Calculated properties

| formula | symmetry | case | functional | result |
|---|---|---|---|---|
| Y2AgCd | P4/mmm, #123 | - | BLYP | electronic DOS in a window of about ±0.2 eV centered on the Fermi energy 1.031 states/eV per atom; average Fermi velocity 2.707 10⁵ m/s |
| Na2ScCrSe4 | P2/m, #10 | moments aligned ↑↑↓ | LDA | magnetization M 0.12 μB/atom |
| WMo2IrO8 | P2/m, #10 | - | PET-MAD-S 1.6 (machine-learned potential) | bulk modulus 249 GPa |
| In2Ga2BAs5 | R3m, #160 | (0001) plane strained biaxially by -4.5% | MS0 | electronic DOS in a window of about ±0.2 eV centered on the Fermi energy 0.032 states/eV per atom |